- LiSmS2 (No. 227): DFT (PBEsol) density of states within about 0.4 eV of the Fermi level 1.872 states/eV per atom, spin polarisation near the Fermi level 99.70 %, largest spin moment on one atom 5.213 μB, energy relative to the R-3m order 14.06 meV/atom
- Mn3Pt (No. 115): DFT (PBEsol) energy of formation -0.15 eV per atom
- Ag2ZnSiSSe3 (Cm), +2.4% biaxial strain in the (001) plane: evGW0@r²SCAN calculated smallest direct gap 1.817 eV
- InGa4N2As3 (No. 160): DFT (PBEsol) volume 18.8 Å³ per atom
- Mo4Cu3 (No. 69), under uniaxial strain of +2.4% in the [001] direction: DFT (PBEsol) volume 13.8 Å³ per atom
- Ga6P2AsSb3 (No. 156): HSE06 hybrid DFT calculated band gap 0.28 eV
- Fe5NiSi2 (P-4m2): r2SCAN meta-GGA density of states within about 0.2 eV of the Fermi level 0.573 states/eV per atom, spin polarisation near the Fermi level -31.84 %, largest spin moment on one atom 2.726 μB
- C20H8S2 (P21/c), at 3 GPa: r²SCAN+D3(BJ) change in volume -12.68 %
- Ti2TaSn (No. 131), biaxially strained by +2% in the (001) plane, cell otherwise fixed: SevenNet-l3i5 (machine-learned potential) energy relative to the unstrained cell 13.43 meV/atom, mean in-plane stress, positive in tension 5.630 GPa
- Ba2SrCaTe4 (No. 10): SCAN calculated band gap 1.90 eV
- CaYAu2Ga4 (No. 38): PET-MAD-S 1.6 (machine-learned potential) energy of formation -0.69 eV per atom
- ZrTi3Ge2 (No. 42), under uniaxial strain of +1.6% in the [100] direction: DFT (PBEsol) density of states within about 0.2 eV of the Fermi level 0.667 states/eV per atom, energy relative to the unstrained cell 2.749 meV/atom, uniaxial stress, positive in tension 3.075 GPa
- La4AgPdSn8 (No. 8): DFT (PBEsol) density of states within about 0.4 eV of the Fermi level 0.408 states/eV per atom
- Au4CuIn4 (No. 121): HSE06 hybrid DFT density of states within about 0.2 eV of the Fermi level 0.273 states/eV per atom
- Ti9Hg3CN2 (No. 164), using the Ti9Zn3CN2 cell parameters: HISS calculated band gap 0.00 eV
- HfZrTaTe6 (No. 8): HSE06+D3(BJ) volume 26.4 Å³ per atom
- lanthanum zirconate pyrochlore, biaxially strained by +2% in the (001) plane, cell otherwise fixed: HSE06 hybrid DFT (remark: doubtful) hole mass (harmonic mean over directions) 0.809 m_e
- Ni3CoSn3 (No. 8): MACE-MPA-0 (machine-learned potential) lowest optical phonon at the zone centre (negative if imaginary) 67.97 cm⁻¹
- La2ScInO6 (P21/c), at 3 GPa: r²SCANh calculated band gap 5.33 eV
- Ti3Cu (No. 221), biaxially strained by +0.5% in the (110) plane: DFT (PBEsol) density 5.710 g/cm³, mean distance to the nearest neighbour 2.749 Å, shortest distance from Ti to its first shell of neighbours 2.749 Å, longest distance from Ti to its first shell of neighbours 2.784 Å
- TiCoNi2Al4 (No. 123): LAK density of states within about 0.2 eV of the Fermi level 0.468 states/eV per atom
- Ta3TiO8 (I-42m): r2SCAN meta-GGA net moment 0.25 μB per atom
- Li6Cu2In (No. 71): r2SCAN meta-GGA volume 15.5 Å³ per atom
- LuPd4 (I4/m): r²SCAN+rVV10 calculated band gap 0.00 eV